Computed values

When Pr5C2Cl9 (P-1, #2) is calculated with HSE06 (remark: 4f levels left out), the computed E_g^dir is 2.25 eV.

When SrMg4Ir2 (P42/mnm, #136) is calculated with r²SCAN, the unscreened plasma energy of the conduction electrons is 4.01 eV, the lowest volume plasmon energy E_p is 8.08 eV, the plasmonic FOM (−Re ε/Im ε) at 633 nm is 0.19, the solar absorptance at zero transmittance is 40 %, the visible light transmittance of a 10 nm film is 25 % and the hyperbolic window width is 0.00 eV.

When LiAg2MnCl6 (P1, #1) is calculated with r2SCAN+U, the distance to the convex hull is 42 meV/atom and the volumetric mass density is 3.50 g/cm^3.

We ran r²SCAN on LaScMgGe2 (I-4m2, #119) and found that its ρλ figure of merit along the worst transport axis is 44.3 ×10⁻¹⁶ Ω m².

We ran r²SCAN on VNi6Ir (Amm2, #38) and found that its formation energy from the elements is -0.1 eV atom⁻¹.

When CdCr2SnO6 (R3, #146) is calculated with r2SCAN+U shifted to the HSE06 gap, the optical absorption edge at 1 μm⁻¹ (direct transitions only) is 4.09 eV, the computed absorption onset energy minus bandgap is 0.49 eV, the optical absorption edge at 10 μm⁻¹ (direct transitions only) is 4.54 eV, the coefficient of direct absorption for 589 nm light is 0.00 per μm and the theoretical maximum power conversion efficiency of a 0.5 μm thick solar cell from direct absorption is 0.0 %.

When pyrochlore Hg2Ni2OF6 is calculated with r2SCAN+U, the number of electrons in occupied 2p states per F atom is 5.7 and the occupied F 2p band center relative to the valence band maximum is -3.67 eV.

We ran r2SCAN+rVV10 on K3Np2PuTe6 (C2/m) and found that its electron band mass is 6.40 mₑ.